| crystal | space group | system | functional | remark | result |
|---|---|---|---|---|---|
| ordered Mg0.75Zn0.25CN2 | R-3m | - | evGW0@r2SCAN | - | theoretical electronic band gap 5.13 eV |
| CsCl-type ZnRh(110) surface | - | film 18.9 angstroms in thickness | hybrid DFT (HSE06) | doubtful: it includes the strain energy of another functional's geometry | surface formation energy 1.79 J m⁻² |
| RhRu3(100) surface | Imm2 | film 8.1 angstroms in thickness | MACE-MPA-0 (machine-learned potential) | - | surface formation energy 3.02 J m⁻² |
| hafnon (hafnium silicate) | - | - | DFT (r2SCAN) | - | hole conductivity effective mass (directional harmonic mean) 2.287 m_0 |
| cesium hexafluorobromate (CsBrF6) | R-3m | iodine-on-bromine substitution (IBr), 1 out of 4 | DFT (PBEsol) | - | ΔE_sub -3.29 eV |
| Na2FrP | Pmmn | - | DFT (r2SCAN) | - | E_f -0.39 eV atom⁻¹ |
| ZnRh2Ir(100) surface | I-4m2 | film 7.6 angstroms in thickness | r2SCAN+SOC | - | work function φ 4.94 eV |
| Mo3ZrS7Te | P3m1 | neutral molybdenum monovacancy (VMo) (site 3 of 3), 36-atom cell, chemical potentials of the pure elements | PET-OMat-S (machine-learned potential) | doubtful: it includes the strain energy of another functional's geometry | defect formation enthalpy ΔHf 5.73 eV |
| ordered In0.5Ga0.5Sb(110) surface | Pmc2_1 | film 11.6 angstroms in thickness | HISS | doubtful: it includes the strain energy of another functional's geometry | surface formation energy 0.45 J m⁻² |
| TiMoNi4Si9 | Cm | neutral Ni vacancy (site 4 of 4), 45-atom cell | DFT (r2SCAN) | - | density of states N(E) averaged over approximately EF ± 0.4 eV 0.388 states/eV per atom |
| Bi2PdZr6 | P31m | neutral zirconium monovacancy (VZr) (13-fold site), periodic cell with 27 atoms | optB88-vdW | - | density of states N(E) averaged over approximately EF ± 0.4 eV 0.956 states/eV per atom |
| Ni4Pt3Co | Cm | aluminum-on-platinum substitution (AlPt) (site 3 of 3), 1 out of 12 | DFT (r2SCAN) | - | density of states N(E) averaged over approximately EF ± 0.4 eV 0.924 states/eV per atom; spin polarization near the Fermi level -64.69 %; M_tot per cell 23.28 Bohr magnetons; highest spin magnetic moment among all atomic sites 2.125 Bohr magnetons |
| Ta2NbAsP2 | Amm2 | (110) surface, 9.5 Å film | r2SCAN+D3(BJ)-ATM+SOC | - | density of states N(E) averaged over approximately EF ± 0.2 eV 0.405 states/eV per atom |
| Sn3Pd2RuMg3(10-10) surface | P-62m | film 19.7 angstroms in thickness | HISS | - | theoretical electronic band gap 0.00 eV |
| PdRu3Sc4 | P4/mmm | platinum-on-palladium substitution (PtPd), 1 out of 4 | TM | - | density of states N(E) averaged over approximately EF ± 0.4 eV 0.581 states/eV per atom |
| Ni4PtFe3 | R-3m | neutral nickel monovacancy (VNi) (next to 6 Fe and 6 Ni), 32-atom cell, chemical potentials of the pure elements | hybrid DFT (HSE06) | doubtful: it includes the strain energy of another functional's geometry | defect formation enthalpy ΔHf 1.86 eV |